Computed values

With HSE06, we obtain for Ag on Hf's site in HfZrO4 (P-1) (an ordered alloy) an emission width at 300 K (hole capture at charge -3) of 0.66 eV. With transition-state theory with Eckart tunneling on ωB97M-V//ωB97X-D3(BJ), we obtain for the gas-phase oxygen transfer WCp2 + N2O → WOCp2 + N2 (remark: this method missed its lab check on rates; spin-contaminated; needs a change of spin, so may be far slower; strong spin-orbit coupling is left out; a far lower saddle may exist) a log10 of the reaction probability per collision (100 °C, singlet path, high-pressure limit) of -11.4, a log10 of the reaction probability per collision (200 °C, singlet path, high-pressure limit) of -9.9, a log10 of the reaction probability per collision (300 °C, singlet path, high-pressure limit) of -8.9 and a log10 of the reaction probability per collision (400 °C, singlet path, high-pressure limit) of -8.2. Calculations on an In atom (neighbours O at 2.13, 2.16, 2.18, 2.23 and 2.26 Å; H at 1.96 Å; nearest metal Zn at 3.08 Å; 1.96 Å from the defect) at an O vacancy holding two H (charge 0; as two H on metals; the missing O was bonded to 3 In and 1 Zn; nearest metals In at 2.0 Å, In at 2.1 Å, Zn at 2.5 Å, In at 2.6 Å and Zn at 3.2 Å) in amorphous In-Ga-Zn-O (In:Ga:Zn = 2:1:3) with HSE06 ΔSCF on r2SCAN geometries (remark: not checked against measurements; a learned potential made the glass) yield a core-level In 3d binding-energy shift (relative to its element's mean in the defect-free film) of 0.05 eV. Calculations on Li on Al's site in Ga3AlP4 (P-43m) (an ordered alloy) with r2SCAN (remark: the spin is unsure) yield a unpaired electrons (charge +4) of 0.0, a unpaired electrons (charge 0) of 2, a unpaired electrons (charge -1) of 1 and a unpaired electrons (charge -2) of 0.0. Calculations on the band of the antisymmetric deformation of CH3 bonded to N (the lower in wavenumber of 2 such; 2 modes per cell) at the reacting site after the step SiMe3(NMe2) → SiMe3* + NMe2* on bare Rh(111) (1.0 nm² cell) with rev-vdW-DF2 (remark: such values missed their lab check in r2SCAN+rVV10; the product may have lower forms) yield a harmonic wavenumber (intensity-weighted mean) of 1354 cm-1. With r2SCAN+rVV10, we obtain for an Al atom (in AlCl2; bonded to 2 Cl, and to 2 N and Ga of the surface) of reacted AlCl3 (split into AlCl2 (on Ga and N) and Cl (on Ga)) on bare GaN(10-10) (coverage 1.01 per nm²) (remark: other products may be lower) a shortest bond length Al-Cl of 2.14 Å, a longest bond length Al-Cl of 2.24 Å, a shortest bond length Al-N (to the surface) of 1.90 Å, a longest bond length Al-N (to the surface) of 1.93 Å, a bond length Al-Ga (to the surface) of 2.50 Å and a height above the adsorbate-free surface's top heavy atom of 1.3 Å. Calculations on interstitial O at the Σ7 (21-30) twin boundary in WC-type TaN (1 solute atom per 0.90 nm²) with r2SCAN (remark: not checked against measurements; the cut leaves faces that lie above the crystal's plain ones) yield a Rice-Wang change in the work of separation per solute atom (negative if embrittling) (solute at its most stable site on either fracture surface) of -1.84 eV, a change in the work of separation per area (solute at its most stable site on either fracture surface) of -0.33 J/m² and a free-surface segregation energy from an interstitial site in bulk TaN (negative if bound) (solute at its most stable site on either fracture surface) of -5.85 eV. Calculations on an O atom (neighbours Ga at 1.87 Å (which has 4 O), Ga at 1.93 Å (4 O), Ga at 1.95 Å (5 O); 2.26 Å from the defect) at an O vacancy (charge 0; the missing O was bonded to 1 In and 2 Ga; nearest metals Ga at 1.6 Å, Ga at 2.1 Å, In at 2.2 Å, Ga at 3.0 Å and Ga at 3.3 Å) in amorphous In-Ga-O with In:Ga = 1:5 with r2SCAN (remark: not checked against measurements; a learned potential made the glass; with the core hole its sign may differ) yield an initial-state O 1s binding-energy shift (relative to its element's mean in the defect-free film) of 0.54 eV and an initial-state O 1s binding-energy shift (relative to the same atom without the defect) of 0.58 eV.